Calculated properties

r²SCAN+rVV10 run on CO adsorbed on Si(100)-(2×1), with one H on each dimer atom, coverage 0.85 per nm², intact (remark: at best metastable, as a reacted form is lower in r2SCAN+rVV10) finished: minimum non-bonding separation of adsorbate C from surface Si = 3.56 Å, largest change in d(C–O) from the free to the adsorbed molecule = 0.001 Å